Q: What does DFT (r2SCAN) give for Cu4Lu3Sn4 [Immm]?
A: The magnetic moment per atom is 0.00 μB per atom.

Task: estimate the hybrid DFT (HSE06) result for Ba6Mo3TeO18 [R3].
Answer: magnetic moment per atom 0.00 μB per atom

Task: estimate the DFT (r2SCAN) result for Pr2Zn3Ge6 [Cmcm] (remark: 4f moments left out).
Answer: magnetic moment per atom 0.00 μB per atom

Task: estimate the DFT (r2SCAN) result for Pt3In2 [P63/mmc].
Answer: magnetic moment per atom 0.00 μB per atom

Task: estimate the DFT (r2SCAN) result for CaMnGe [P4/nmm].
Answer: magnetic moment per atom 0.00 μB per atom

Q: What does r2SCAN+U give for Fe4MnO8Zn [F-43m]?
A: The magnetic moment per atom is 1.07 μB per atom.
Experimentally, Mn0.5Zn0.5Fe2O4 (alloy, spinel, Fd-3m) has a saturation moment per atom of 1 μB.

Task: estimate the hybrid DFT (HSE06) result for Cd2ZnO3 [Imm2].
Answer: magnetic moment per atom 0.00 μB per atom

Task: estimate the DFT (r2SCAN) result for As2CaCuY [P63mc].
Answer: magnetic moment per atom 0.00 μB per atom

Q: What does DFT (r2SCAN) give for Cu5Si [P-62m]?
A: The magnetic moment per atom is 0.00 μB per atom.

Q: What does DFT (r2SCAN) give for LaMgNi8B2 [P6/mmm]?
A: The magnetic moment per atom is 0.00 μB per atom.

Q: What does DFT (r2SCAN) give for CuO48P16Sn3Zn4 [P1] (remark: the magnetic order is undecided)?
A: The magnetic moment per atom is 0.01 μB per atom.

Task: estimate the r2SCAN+rVV10 result for Sc3Sb2 [P4/nmm] (remark: the magnetic order is undecided).
Answer: magnetic moment per atom 0.10 μB per atom